Computed values

Compound & System & Method & Remark & Result \\
\hline
corundum (alumina) & Ga on the Al site, charge -1, spin 1/2, about C3 symmetry, nucleus: Al with 6 O at 1.81 to 1.99 Å, 3.67 Å from the atom with the most spin, mean of 3 alike & r²SCAN on HSE06 geometries & this charge is never the stable one & ²⁷Al quadrupolar coupling constant -3.76 MHz; spin-up minus spin-down electron count in the atom's Voronoi cell 0.002 electrons \\
wurtzite aluminum nitride & Mg on the Al site, charge 0, spin 1/2, about C3v symmetry, nucleus: Al with 4 N at 1.87 to 1.91 Å, 1.91 Å from the atom with the most spin, mean of 3 alike & HSE06 & - & ²⁷Al quadrupolar coupling constant 5.63 MHz; nuclear quadrupole coupling asymmetry η 0.47; spin-up minus spin-down electron count in the atom's Voronoi cell -0.004 electrons; spin-up minus spin-down s occupation in the atom's PAW sphere -0.003 electrons; N$_p$↑ − N$_p$↓ in the atom's PAW sphere -0.005 electrons; d-projected spin magnetization within the atom's PAW sphere 0.003 electrons \\